Compound  Space group  Functional  Remark  net spin moment [μB per atom]  expt.
BiSbCl6  R3  HSE06+D3  -  0.0  -
NiCuBe6  P-6m2  DFT (PBE)  -  0.0  -
La3WO6(BO3)  P6_3  DFT (r2SCAN)  -  0.0  -
RbLaV2O7  Amm2  DFT (r2SCAN)  -  0.0  -
InNbS2  P-6m2  DFT (r2SCAN)  -  0.0  -
Ca2PtAu  Fm-3m  DFT (r2SCAN)  -  0.0  -
MgTiW3N6  P-31m  hybrid DFT (HSE06)  -  0.0  -
GaZrSe  I4/mmm  r2SCAN+rVV10  -  0.0  -
rhombohedral lanthanum cobaltite  -  DFT (r2SCAN)  -  0.0  LaCoO3 (phase not stated): saturation moment per atom = 0.12 μB (10 K, tensile-strained epitaxial film on LSAT(110), magnetization curve)
Ba2WO5  Pnma  DFT (r2SCAN)  -  0.0  -
BaV2As2  I4/mmm  DFT (PBEsol)  -  0.0  -
Er3Cu4Si4  Immm  DFT (r2SCAN)  4f moments left out  0.0  -
LaPt2Al2  I4/mmm  DFT (r2SCAN)  -  0.0  -
BaTh2IrPt2  Cmcm  DFT (PBE)  -  0.0  -
RbBiGaF7  P-1  DFT (r2SCAN)  -  0.0  -
LaAlN2  P2_1/c  r2SCAN+rVV10  -  0.0  -
Ta2CAs  P6_3/mmc  DFT (r2SCAN)  -  0.0  -
TiNb4Sn2Si  I4/mcm  DFT (r2SCAN)  -  0.0  -
SrRuS2  R-3m  DFT (r2SCAN)  -  0.0  -
Ti4WCuC4  P-6m2  DFT (r2SCAN)  -  0.0  -
Ra2RuH6  P-3m1  r2SCAN+rVV10  -  0.0  -
KLiY2O4  P2/m  DFT (r2SCAN)  -  0.0  -
rutile GeO2  P42/mnm  DFT (r2SCAN)  -  0.0  -
CaSn2P2  R-3m  r2SCAN+rVV10  -  0.0  -